{"formula": "PdF3", "sg": "P321", "case": "absolute temperature 300 K", "xc": "DFT (r2SCAN)", "lattice thermal conductivity [W/(m K)]": 2.0, "isotopically pure lattice thermal conductivity [W/(m K)]": 2.0, "lattice thermal conductivity in 100 nm grains [W/(m K)]": 1.8, "lattice thermal diffusivity [mm²/s]": 0.81, "isochoric heat capacity [MJ/(m³ K)]": 2.51, "heat capacity weighted anharmonic linewidth percent of frequency": 6.9}
{"formula": "KH2PO3S", "sg": "Cm", "xc": "hybrid DFT (HSE06)", "electronic permittivity": 2.58, "refractive index": 1.61, "birefringence": 0.087, "reflectance below the gap": 0.054, "electronic polarisability [Å³ per formula unit]": 9.43}
{"formula": "CaInBr3", "sg": "Cmcm", "xc": "r2SCAN+rVV10", "rms displacement along one axis at 298 K (Ca) [Å]": 0.142, "rms displacement along one axis at 298 K (In) [Å]": 0.233, "rms displacement along one axis at 298 K (Br) [Å]": 0.165}
{"formula": "MnFe(PO4)2", "sg": "Pmn21", "case": "absolute temperature 600 K", "xc": "r2SCAN+U", "lattice thermal conductivity within one 100 nm grain (a) [W/(m K)]": 2.5, "lattice thermal conductivity within one 100 nm grain (b) [W/(m K)]": 2.0, "lattice thermal conductivity within one 100 nm grain (c) [W/(m K)]": 2.0}
{"formula": "Ca6N2Se3", "sg": "R-3c", "xc": "DFT (r2SCAN)", "rms displacement along one axis at 0 K (Ca) [Å]": 0.052, "rms displacement along one axis at 0 K (N) [Å]": 0.059, "rms displacement along one axis at 0 K (Se) [Å]": 0.044}
{"formula": "BaIn", "sg": "Cmcm", "xc": "HSE06 + spin-orbit coupling", "undoped conductivity over relaxation time (a, 300 K) [×10¹⁸ per Ω m s]": 70, "undoped conductivity over relaxation time (a, 600 K) [×10¹⁸ per Ω m s]": 73, "undoped conductivity over relaxation time (a, 900 K) [×10¹⁸ per Ω m s]": 77, "undoped conductivity over relaxation time (b, 300 K) [×10¹⁸ per Ω m s]": 81, "undoped conductivity over relaxation time (b, 600 K) [×10¹⁸ per Ω m s]": 82, "undoped conductivity over relaxation time (b, 900 K) [×10¹⁸ per Ω m s]": 84}
{"formula": "shandite-type Rh3Tl2S2", "xc": "DFT (r2SCAN)", "superconducting temperature at other mu star (0.10) [K]": 4.0, "superconducting temperature at other mu star (0.16) [K]": 2.0}
{"formula": "CdCrF6", "sg": "R-3", "xc": "r2SCAN+U", "mean on site force constant (Cd) [N/m]": 150, "mean on site force constant (Cr) [N/m]": 589, "mean on site force constant (F) [N/m]": 131}
{"formula": "B2 YZn", "sg": "Pm-3m", "xc": "DFT (r2SCAN)", "electron phonon coupling lambda": 0.54, "three lowest branches share of lambda [%]": 54, "superconducting temperature [K]": 1.4, "superconducting temperature anisotropic [K]": 1.7, "superconducting temperature by McMillan's formula [K]": 1.5, "superconducting temperature by Allen and Dynes formula [K]": 1.6, "observed": "superconducting temperature 0.33 K"}
{"formula": "MoTe2", "sg": "P-6m2", "case": "holes in the valence band", "xc": "HSE06 + spin-orbit coupling", "Seebeck coefficient at 300 K (doping 1e+18 per cm³) [μV/K]": 533, "Seebeck coefficient at 300 K (doping 1e+19 per cm³) [μV/K]": 339, "Seebeck coefficient at 300 K (doping 1e+20 per cm³) [μV/K]": 166, "Seebeck coefficient at 300 K (doping 1e+21 per cm³) [μV/K]": 45}
{"formula": "Nb3Al2C", "sg": "P4132", "case": "absolute temperature 600 K", "xc": "DFT (r2SCAN)", "cubic forces at classical thermal displacements percent of harmonic": 16, "four phonon percent of heat carrying phonons scattering": 5, "tunnelling percent of conductivity": 3}
{"formula": "In2TiO5", "sg": "Cmcm", "case": "absolute temperature 300 K", "xc": "DFT (r2SCAN)", "median free path (heat carriers) [nm]": 50, "median speed (heat carriers) [km/s]": 3.2, "median lifetime (heat carriers) [ps]": 11}